Simulation summary

r²SCAN gives CoPt2Ni(11-20) [R-3m] (4.0 Å thick film) a calculated Eg of 0.0 eV. HSE06 predicts that the (100) surface of CsCuS [Cmcm] (5.3 Å film) has a calculated Eg of 2.2 eV. HSE03 predicts that Mg2FeGa3(10-10) [P63/mmc] (4.5 Å thick film) has a calculated Eg of 0.0 eV. SG4 gives CaMg5As4(11-20) [P-3m1] (8.6 Å thick film) a calculated Eg of 0.9 eV. r²SCAN+rVV10 gives BaMnP2Se8(11-20) [P-3] (9.1 Å thick film) a calculated Eg of 0.2 eV. SCAN gives SrLaAsS(11-20) [R3m] (4.3 Å thick film) a calculated Eg of 1.8 eV. LDA gives MnFeCo6Ga4 [I4/mmm] a calculated Eg of 0.0 eV. r²SCAN predicts that In3AlGa3P2As5 [Cm] has a calculated Eg of 0.9 eV. HISS predicts that Al2CS(110) [I-42d] (8.9 Å thick film) has a calculated Eg of 2.1 eV. r²SCAN gives the (100) surface of Hg2Zn3Se5 [Imm2] (8.2 Å film) a calculated Eg of 1.6 eV. SCAN+rVV10 gives Ir2Al8Ge [C2/m] a calculated Eg of 0.0 eV. HSE06 gives a thin film exposing the (10-10) face of CrPdP (slab thickness of about 11 Å) a calculated Eg of 0.0 eV. HISS gives the (11-20) surface of Bi2Sb2Te3 [R-3m] (8.7 Å film) a calculated Eg of 0.4 eV. HSEsol predicts that Mn2Ni4Zn3 [C2/m] has a calculated Eg of 0.0 eV. AM05 predicts that Mg5Bi(10-10) [P-62m] (19.2 Å thick film) has a calculated Eg of 0.0 eV. HSEsol predicts that Sc2AlB3N6 [P31m] has a calculated Eg of 3.5 eV. r²SCAN predicts that FeCo6Ga3(010) [P21/m] (6.0 Å thick film) has a calculated Eg of 0.0 eV. HSE06 gives BaSrPt2Al3 [Cm] a calculated Eg of 0.0 eV. HISS gives a thin film exposing the (11-20) face of LaTaSi3 (~9 Å thick, indexed on the ordered crystal's axes, outermost Si replaced by Ga) a calculated Eg of 0.0 eV. r²SCAN+D3(BJ) gives a 2D slab of HfSn4SSe9 [Cm] (2L) a calculated Eg of 0.6 eV. PBEsol gives ordered Hf0.75Ti0.25WAs2 [Cm] a calculated Eg of 0.0 eV. optB88-vdW predicts that the (100) surface of Ag3In [I4/mmm] (6.2 Å film) has a calculated Eg of 0.0 eV. WC gives CsGeBiBr6(11-20) [P312] (10.9 Å thick film) a calculated Eg of 2.7 eV. MS1 predicts that LaAl3O6(001) [C2/c] (10.9 Å thick film) has a calculated Eg of 4.2 eV. HSE06+D3 gives a 2D slab of ScI3 (scandium(III) iodide) [R-3] (2L) a calculated Eg of 3.3 eV. HSE06 gives ordered CuS0.5Te0.5 [I-42d] a calculated Eg of 0.0 eV. PBEsol predicts that the (010) surface of SrCa2Au [Pnma] (14.9 Å film) has a calculated Eg of 0.0 eV. HSE06 gives rock-salt lanthanum monoarsenide [Fm-3m] (remark: doubtful: the k-points may have missed a band edge, or a crossing of bands) a calculated Eg of 0.2 eV. N12-SX gives RaCd2P2(11-20) [P-3m1] (11.0 Å thick film) a calculated Eg of 1.2 eV. HSE06 predicts that the (001) surface of CsLiI2 [P4/nmm] (10.5 Å film) has a calculated Eg of 4.5 eV. PBEsol+DMFT gives the (001) surface of MnCo4Ge6 [I-42m] (4.3 Å film) a calculated Eg of 0.0 eV. HSE06 gives CsZnInP2(110) [C2/m] (11.9 Å thick film) a calculated Eg of 1.4 eV.